DFT results

| Formula | Symmetry | System | Theory | Remark | Result |
|---|---|---|---|---|---|
| intermetallic LaIrAuAl5 | Imm2 | - | PET-OMAD-S (machine-learned potential) | - | formation energy per atom -0.65 eV/atom |
| intermetallic Sr2AuAg3Al4 | C222 | point defect Si_Al (site 2 of 3), 1 in 12 | DFT-r2SCAN | - | unit-cell edge length a 6.305 Å; b-axis lattice constant 6.298 Å; lattice parameter c 10.93 Å; average distance from the impurity site to the 4 nearest atoms 2.631 Å; volumetric strain based on volume per atom -0.578 % |
| RhZn7 | Fm-3m | neutral Zn-on-Rh antisite, 32-atom cell, Zn-rich | DFT-PBEsol | - | E_form 0.21 eV |
| intermetallic YScIrZn(110) | F-43m | 7.1 Å film | optB88-vdW | - | density of states within about 0.2 eV of the Fermi energy 0.772 states/eV per atom |
| Ti3PtSe6 | R-3 | neutral Pt-on-Ti antisite (site 2 of 2), 30-atom cell, from the pure elements | DFT-HSE06 | doubtful: it includes the strain energy of another functional's geometry | E_form 3.20 eV |
| C7Si5 | Pmm2 | point defect v_Si^× (site 2 of 5), 48-atom cell, Si-rich | DFT (LDA) | doubtful: it includes the strain energy of another functional's geometry | E_form -0.42 eV |
| Ge3O8Zn2(100) | C2/m | 4.8 Å film | DFT-HSE06 | - | conduction band minimum below the vacuum level 2.69 eV |
| Ag4S2SiSnTe4 | Cm | - | PET-OMAD-S (machine-learned potential) | - | formation energy per atom -0.11 eV/atom |
| Na16SbSe15 | P3m1 | - | DFT-PBEsol | - | largest single-site spin moment (m_max) 0.238 μ_B |
| Ir2CuZn5 | I4/mmm | Rh substituting for Ir, 1 in 8 | vdW-DF-C09 | doubtful: it includes the strain energy of another functional's geometry | substitution energy E_sub -0.49 eV |
| intermetallic Ni2AgSn4 | R-3m | - | PET-OMat-S (machine-learned potential) | - | shear modulus (VRH average) 31.77 GPa; polycrystalline Young's modulus (Hill) 83.39 GPa; elastic modulus C11 114.7 GPa; elastic modulus C12 55.79 GPa; elastic modulus C13 49.45 GPa; elastic modulus C33 128.1 GPa |
| V2WFe | Fm-3m | (110) surface, 6.2 Å film | MACE-MPA-0 (machine-learned potential) | - | γ_surf 2.72 J m⁻² |
| YGeBi | Cmcm | (001) surface, 8.3 Å film | r2SCAN+rVV10+SOC | - | density of states within about 0.2 eV of the Fermi energy 0.435 states/eV per atom |
| intermetallic TaPd(110) | P4/mmm | 5.9 Å film | HISS | - | WF 4.29 eV |
| AgOF | C2/m | - | r2SCAN+D3(BJ) | - | volume per atom 14.1 A^3/atom |
| hafnium zirconium titanium nitride (HfZr2TiN2) | Amm2 | point defect O_N (next to 2 Hf, 2 Ti and 2 Zr), 1 in 8 | MS1 | - | density of states within about 0.4 eV of the Fermi energy 0.486 states/eV per atom |